First-principles data

[PBEsol ΔSCF on r2SCAN geometries] zinc-blende gallium arsenide, Ga vacancy complexed with Mg on the Ga site (V_Ga–Mg_Ga), charge -2, atom: Mg with 4 As at 2.55 to 2.73 Å, part of the defect (remark: such values missed their lab check, which had only other elements; one k-point can split like atoms by about 0.3 eV; the frozen core may make Mg's shifts 10 to 20% too large; less sure, as charge may have moved towards the hole): core-level Mg 2p binding-energy shift (relative to Mg on Ga's site at charge -1) = 0.35 eV
[HSE06 ΔSCF on r2SCAN geometries] h-boron nitride (P6₃/mmc), Mg on the B site complexed with C on the N site (Mg_B–C_N), at the measured lattice, charge 0, atom: Mg with 3 N at 1.94 to 2.14 Å and 1 C at 2.11 Å, part of the defect (remark: such values missed their lab check, which had only other elements; the frozen core may make Mg's shifts 10 to 20% too large): core-level Mg 2p binding-energy shift (relative to Mg on B's site at charge -1) = 2.39 eV
[PBEsol ΔSCF on r2SCAN geometries] monoclinic zirconium dioxide (P2₁/c), Si on the Zr site complexed with Mg on the Zr site (Si_Zr–Mg_Zr), charge -2, atom: Mg with 7 O at 2.01 to 2.43 Å and 1 Si at 2.87 Å, part of the defect (remark: such values missed their lab check, which had only other elements; the frozen core may make Mg's shifts 10 to 20% too large): core-level Mg 2p binding-energy shift (relative to Mg on Zr's site at charge -2) = 0.02 eV
[PBEsol ΔSCF on r2SCAN geometries] β-silicon nitride, Mg on the Si site complexed with Hf on the Si site (Mg_Si–Hf_Si), charge 0, atom: Mg with 4 N at 1.92 to 2.13 Å, part of the defect (remark: such values missed their lab check, which had only other elements; the frozen core may make Mg's shifts 10 to 20% too large): core-level Mg 2p binding-energy shift (relative to Mg on Si's site at charge -2) = 1.58 eV
[r2SCAN ΔSCF] rhombohedral perovskite LAO, Al vacancy complexed with Mg on the Al site (V_Al–Mg_Al), charge -2, atom: Mg with 5 O at 1.94 to 1.99 Å, part of the defect (remark: such values missed their lab check, which had only other elements; the frozen core may make Mg's shifts 10 to 20% too large): core-level Mg 2p binding-energy shift (relative to Mg on Al's site at charge -1) = 0.58 eV, initial-state part of the Mg 2p shift (relative to Mg on Al's site at charge -1) = 0.58 eV, final-state (screening) part of the Mg 2p shift (relative to Mg on Al's site at charge -1) = 0.00 eV